DFT results

wurtzite aluminium nitride, vacancy-Sc pair (V_Al–Sc_Al), charge -2, spin 1/2, about C1 symmetry, nucleus: Al with 4 N at 1.88 to 1.90 Å, 4.6 Å from the atom with the most spin; HSE06 (remark: the isotropic part lacks core polarization); isotropic hyperfine parameter a for ²⁷Al 5.34 MHz; ²⁷Al anisotropic hyperfine constant b (A∥ = a + 2b) 1.06 MHz
gas-phase dissociative electron attachment e⁻ + SbH(NEtMe)2 → Sb(NEtMe)2⁻ + H; ωB97M-V//ωB97X-D3(BJ) (remark: not checked against measurements); thermochemical threshold at 0 K 1.57 eV
β-Si3N4(0001) with 6.0 NH2 and 6.0 NH per nm², band of the umbrella of CH3 bonded to O (2 modes per cell) at the reacting site after the step N-H* + SiPh(OMe)3 → N-SiPh(OMe)2* + MeOH, 1.5 nm² cell; r2SCAN+rVV10 (remark: not checked against measurements; the product may have lower forms); IR intensity per cell with the field normal to the surface 1.4 km/mol
amorphous In-Zn oxide (In:Zn = 1:5), In atom (bonded to 5 O; 2.98 Å from the defect) at an O vacancy holding two H (charge +2; as one H on metal and a hydroxyl; the missing O was bonded to 4 Zn; nearest metals Zn at 1.7 Å, Zn at 2.0 Å, Zn at 2.2 Å, Zn at 2.6 Å and In at 3.1 Å); r²SCAN (remark: not checked against measurements; a learned potential made the glass; includes a lasting rearrangement of the glass; without the cell's charged background, about 0.2 eV higher per unit of positive charge; with the core hole its sign may differ); initial-state In 1s core-level shift (CLS) from the mean In binding energy in the defect-free film 0.03 eV; In 1s binding energy shift in the initial-state approximation, relative to the same atom without the defect -0.12 eV
amorphous InGaZnO_x (In/Ga/Zn molar ratio 3/2/1), O atom (bonded to 1 In and 2 Ga at 1.83 to 2.09 Å), defect-free quenched configuration #3; HSE06 on r2SCAN geometries (remark: such values missed their lab check; a learned potential made the glass); ¹⁷O quadrupolar coupling constant C_Q 4.58 MHz
Si-O bond breaking by HF₂⁻(aq) in SiO₂ modeled as a Si(OSiH₃)(OH)₂-OSiH₃ cluster, 1 extra explicit H2O, 1 M etchant, associative mechanism; r2SCAN-D4/SMD//B3LYP-D4 (remark: this method missed its lab check; the change with temperature is unreliable; with so few waters the barrier may be far off); decadic logarithm of the Eyring–Polanyi rate per bond in s⁻¹ at 80 °C with etchant at 1 mol dm⁻³ 5.7
an antiparallel bilayer of CdI2-type ZnCl2 on PtS2 sliding from AbC AcB to AbC BaC stacking, sites lettered from the bottom, anions in capitals, strained to a common lattice; optB86b-vdW (remark: not checked against measurements); lattice constant 3.542 angstrom; change in the electrostatic potential step (top vacuum minus bottom vacuum) -74.1 mV; switchable 2D polarization (half the absolute change in out-of-plane dipole moment per unit area) 0.328 pC/m; peak sliding shear stress from the AbC AcB stacking configuration 300 MPa
amorphous InGaZnO_x (In/Ga/Zn molar ratio 2/3/1), In atom (neighbours O at 2.07, 2.09, 2.09, 2.16 and 2.59 Å; nearest metal Ga at 3.04 Å; 1.97 Å from the defect) at an O vacancy (charge +1; the missing O was bonded to 1 In and 2 Ga; nearest metals Ga at 1.8 Å, In at 2.0 Å, Ga at 2.2 Å, Zn at 3.0 Å and In at 3.2 Å); LAK on r2SCAN geometries (remark: not checked against measurements; a learned potential made the glass; the isotropic part lacks core polarization; this form is never the stable one in HSE06); isotropic hyperfine constant A_iso of ¹¹⁵In 700 MHz; ¹¹⁵In hyperfine coupling tensor principal component (smallest in magnitude) 651 MHz; intermediate-magnitude principal value of the ¹¹⁵In hyperfine tensor 657 MHz; ¹¹⁵In hyperfine coupling tensor principal component (largest in magnitude) 792 MHz
4H-carborundum [P6₃mc], C-Si pair (Cᵢ–Si_C), 4H polytype, charge +1, spin 1/2, on the quasi-cubic site of C, about Cs symmetry, nucleus: Si with 1 C at 1.90 Å and 4 Si at 2.18 to 2.33 Å, part of the defect, 1.9 Å from the atom with the most spin; r2SCAN on HSE06 geometries (remark: this charge is never the stable one); Voronoi atomic spin population ρ 0.024 electrons
beta-Ga2O3 [C2/m], Fe on Ga's site next to interstitial Li, charge +1, spin 5/2, on the Ga site with 6 O at a mean 2.00 Å, about C1 symmetry, nucleus: Ga with 4 O at 1.83 to 1.86 Å, 3.3 Å from the atom with the most spin; HSE06 (remark: the isotropic part lacks core polarization); smallest-magnitude principal value of the ⁶⁹Ga hyperfine tensor 4.17 MHz; intermediate-magnitude principal value of the ⁶⁹Ga hyperfine tensor 4.77 MHz; ⁶⁹Ga principal hyperfine coupling constant (largest in magnitude) 6.88 MHz
α-Al₂O₃(0001) with mixed termination after chlorination, 5.1 terminal Cl and 5.1 bridging OH per square nanometre, surface Al atom (bonded to 3 O, and to N of the adsorbate; 2.1 Å below the adsorbate-free surface's top heavy atom; one of 2 alike) beside the adsorbed product of the step O-H* + Hf(NEtMe)4 → O-Hf(NEtMe)3* + HNEtMe, coverage = 0.73/nm2; HSE06 ΔSCF on r2SCAN+rVV10 geometries (remark: its lab check passed, but had no case like this; the product may have lower forms); Al 2p3/2 core-level shift with respect to the substrate line -0.70 eV
amorphous InGaZnO_x (In/Ga/Zn molar ratio 1/1/2), Zn atom (bonded to 4 O at 1.96 to 2.03 Å), defect-free quenched configuration #7; r²SCAN (remark: such values missed their lab check; a learned potential made the glass); C_Q (e²qQ/h) of ⁶⁷Zn 14.8 MHz; electric-field-gradient (EFG) asymmetry η 0.83